DFT results

crystal  symmetry  functional  result
CuCr4VSe8  F-43m, #216  r²SCAN shifted to the HSE06 gap  static refractive index n(0) 3.72; ε_∞ 13.8; refractive index at 589 nm 2.64; lowest photon energy with direct absorption coefficient α_dir ≥ 1 μm⁻¹ 1.29 eV; calculated onset energy in excess of the band gap E_g 0.35 eV; lowest photon energy with direct absorption coefficient α_dir ≥ 10 μm⁻¹ 1.29 eV
C13H19N3O5  P21, #4  r²SCAN+rVV10 shifted to the HSE06 gap  static refractive index n(0) 1.73; ε_∞ 3.00; refractive index at 589 nm 1.77; birefringence in the long-wavelength limit 0.215; optical birefringence at 589 nm 0.249; Abbe number V_d 23
Ba3In2As4  C2/c, #15  r²SCAN+rVV10 shifted to the HSE06 gap  static refractive index n(0) 3.09; ε_∞ 9.55; refractive index at 589 nm 4.11; birefringence in the long-wavelength limit 0.213; optical birefringence at 589 nm 0.484; lowest photon energy with direct absorption coefficient α_dir ≥ 1 μm⁻¹ 1.57 eV
Li2CaCrO4  I-42m, #121  r²SCAN+U shifted to the HSE06 gap  static refractive index n(0) 1.89; ε_∞ 3.56; refractive index at 589 nm 1.93; birefringence in the long-wavelength limit 0.009; optical birefringence at 589 nm 0.010; Abbe number V_d 31
Cu2FeZr3S8  R-3m, #166  r²SCAN shifted to the HSE06 gap  static refractive index n(0) 3.65; ε_∞ 13.4; refractive index at 589 nm 3.18; birefringence in the long-wavelength limit 0.092; optical birefringence at 589 nm 0.275; lowest photon energy with direct absorption coefficient α_dir ≥ 1 μm⁻¹ 0.82 eV
AgTcF5  C2/c, #15  r²SCAN shifted to the HSE06 gap  static refractive index n(0) 1.69; ε_∞ 2.86; refractive index at 589 nm 1.74; birefringence in the long-wavelength limit 0.115; optical birefringence at 589 nm 0.129; Abbe number V_d 18
LiPuCl6  P-31m, #162  r²SCAN+rVV10 shifted to the HSE06 gap  static refractive index n(0) 1.97; ε_∞ 3.89; refractive index at 589 nm 2.20; birefringence in the long-wavelength limit 0.123; optical birefringence at 589 nm 0.314; lowest photon energy with direct absorption coefficient α_dir ≥ 1 μm⁻¹ 2.25 eV
ordered Ba0.5Ca0.5S  P4/nmm, #129  r²SCAN+rVV10 shifted to the HSE06 gap  static refractive index n(0) 2.13; ε_∞ 4.52; refractive index at 589 nm 2.22; birefringence in the long-wavelength limit 0.009; optical birefringence at 589 nm 0.013; Abbe number V_d 16
Bi2S2ICl  Pmm2, #25  r²SCAN shifted to the HSE06 gap + SOC  static refractive index n(0) 3.25; ε_∞ 10.6; refractive index at 589 nm 3.96; birefringence in the long-wavelength limit 0.894; optical birefringence at 589 nm 1.477; lowest photon energy with direct absorption coefficient α_dir ≥ 1 μm⁻¹ 1.42 eV
Ba3ScAl2O8  C2/m, #12  r²SCAN shifted to the HSE06 gap  static refractive index n(0) 1.93; ε_∞ 3.74; refractive index at 589 nm 2.12; birefringence in the long-wavelength limit 0.260; optical birefringence at 589 nm 0.612; lowest photon energy with direct absorption coefficient α_dir ≥ 1 μm⁻¹ 2.34 eV
KAl5S8  C2/m, #12  r²SCAN shifted to the HSE06 gap  static refractive index n(0) 2.36; ε_∞ 5.58; refractive index at 589 nm 2.46; birefringence in the long-wavelength limit 0.026; optical birefringence at 589 nm 0.034; Abbe number V_d 20
Ca2NbMoO6  C2/m, #12  r²SCAN+U shifted to the HSE06 gap  static refractive index n(0) 2.35; ε_∞ 5.53; refractive index at 589 nm 2.65; birefringence in the long-wavelength limit 0.046; optical birefringence at 589 nm 0.124; lowest photon energy with direct absorption coefficient α_dir ≥ 1 μm⁻¹ 2.44 eV
Sr2CrO4  P21/m, #11  r²SCAN+U shifted to the HSE06 gap  static refractive index n(0) 1.89; ε_∞ 3.57; refractive index at 589 nm 1.93; birefringence in the long-wavelength limit 0.115; optical birefringence at 589 nm 0.137; Abbe number V_d 26
ScInCl6  C2, #5  r²SCAN+rVV10 shifted to the HSE06 gap  static refractive index n(0) 1.84; ε_∞ 3.37; refractive index at 589 nm 1.88; birefringence in the long-wavelength limit 0.038; optical birefringence at 589 nm 0.044; Abbe number V_d 29
GaSI  Pca21, #29  r²SCAN+rVV10 shifted to the HSE06 gap  static refractive index n(0) 2.22; ε_∞ 4.91; refractive index at 589 nm 2.33; birefringence in the long-wavelength limit 0.181; optical birefringence at 589 nm 0.216; Abbe number V_d 14
Fr5AuH4  Immm, #71  r²SCAN+rVV10 shifted to the HSE06 gap  static refractive index n(0) 1.94; ε_∞ 3.76; refractive index at 589 nm 2.12; birefringence in the long-wavelength limit 0.016; optical birefringence at 589 nm 0.040; lowest photon energy with direct absorption coefficient α_dir ≥ 1 μm⁻¹ 2.27 eV